Calculated properties

According to PBEsol, the band of the umbrella of CH3 bonded to N (6 modes per cell) at the reacting site before the step O-Mo(NMe2)3* → O-MoH(NMe2)2* + MeN=CH2 (earlier: Mo(NMe2)4 binds at O-H and loses NMe2 as HNMe2) on (101)-oriented alpha-cristobalite SiO2 with 4.9 Q3 Si-OH surface sites per nm² (1.6 nm² cell) (remark: not checked against measurements) has an infrared intensity I_⊥ (per cell, field perpendicular to the surface plane) of 2.0 km/mol.